Simulation summary

Compound, Symmetry, Case, Functional, Volume per atom [Å³ per atom]
tetragonal AlGaPt5, P4/mmm, -, optB88-vdW, 16.2
rhombohedral KMg4Sb3, R-3m, ε_biax = +3% in the (0001) plane, optB88-vdW, 31.7
tetragonal LaO8V2Y, I-4m2, -, DFT (PBEsol), 14.1
trigonal Ba2Hf3O9Sr, P-3m1, -, DFT (PBEsol), 14.2
rhombohedral Hg4MgSSe4, R3m, -, vdW-DF2, 31.9
Zn3Ga2Se6, R3, +1% uniaxial strain along [0001], DFT (PBEsol), 23.5
orthorhombic AlYZn2, Amm2, -, PET-OMat-S (machine-learned potential), 18.8
monoclinic B2PSb, C2/m, -, DFT (PBEsol), 12.6
NaGeCl3, R3c, -, vdW-DF, 29.5
monoclinic BiLaNa2SSe3, Pm, -, DFT (PBEsol), 26.3
tetragonal Cu2GaInTe4, I-4, ε_biax = +1.5% in the (110) plane, DFT (r2SCAN), 29.4
trigonal MoS2Se6W3, P3m1, ε_biax = -0.75% in the (0001) plane, PET-OMat-S+D3(BJ) (machine-learned potential), 19.1